| Compound | Symmetry | System | Theory | Remark | Result | experiment |
|---|---|---|---|---|---|---|
| TaNbO4 | Pmmm | - | DFT-r2SCAN | - | mean atomic volume 11.8 Å³/atom | - |
| monoclinic BiCu2SbS4 | P21/m | under uniaxial strain of +2.4% in the [010] direction, other dimensions fixed | DFT-PBE | - | conduction-band effective mass 0.45 m0 | - |
| monoclinic Co2S3O8 | C2/c | - | DFT-r2SCAN | - | net magnetization 0.00 μB/atom | - |
| hexagonal SiO2 | P6222 | - | PBE+D3(BJ) | - | theoretical energy gap 5.61 eV | SiO2 (phase not stated): band gap = 9.0 eV (300 K) |
| SnTaS3Se | - | atomically thin sheet, both in-plane lattice constants changed by +2% | DFT-PBEsol | - | average nearest-neighbor distance 2.484 Å; height difference Δz between the highest and lowest atoms 2.924 Å; shortest center-to-vertex distance in the Ta coordination polyhedron 2.348 Å; maximum first-shell bond length around tantalum 2.667 Å | - |
| TaNbO5 | Pm | +1% uniaxial strain along [001] | DFT (LDA) | doubtful | theoretical energy gap 1.96 eV | - |
| cubic VN | Fm-3m | fixed NbN cell | DFT-PBE | doubtful | degree of spin polarisation around EF 69.92 %; maximum site-projected spin moment 1.342 Bohr magnetons | - |
| HfTiGe2 | Pmma | - | DFT (LDA) | - | electronic density of states near the Fermi level (within about 0.2 eV) 0.487 states/eV per atom | - |
| Hg3SeTe2 | P3m1 | - | PET-MAD-S 1.6 (machine-learned potential) | - | heat of formation -0.22 eV/atom | - |
| tetragonal K2Mg2SbBi | P4mm | - | HSE06@PBE | - | theoretical direct gap Eg,dir 1.352 eV | - |
| trigonal WTaC2 | P-3m1 | - | DFT-PBE | - | mean atomic volume 11.2 Å³/atom | - |
| cubic CdS | F-43m | at 4 GPa | GW (G0W0 from PBE) | - | theoretical direct gap Eg,dir 2.081 eV | CdS (sphalerite, F-43m) at ambient pressure: band gap = 2.42 eV (298 K) |
| VIrSi | F-43m | - | PET-OMat-S (machine-learned potential) | - | longitudinal sound velocity vl (polycrystalline) 5.375 km/s; transverse sound velocity vt of the polycrystalline aggregate 2.775 km/s; Debye characteristic temperature from elastic data 368.3 K | - |
| orthorhombic Be2HgS2Se | Imm2 | - | SevenNet-0+D3(BJ) (machine-learned potential) | - | mean atomic volume 17.9 Å³/atom | - |
| monoclinic ordered Hf0.5Zr1.5CN | Cm | - | rSCAN | doubtful: it includes the strain energy of another functional's geometry | heat of formation -1.60 eV/atom | - |
| monoclinic ZnMg2O3 | C2/m | -0.75% (001) biaxial strain | MACE-MPA-0 (machine-learned potential) | - | E_strained − E_unstrained 1.159 meV atom⁻¹; average in-plane normal stress (+ tensile, − compressive) -2.541 GPa | - |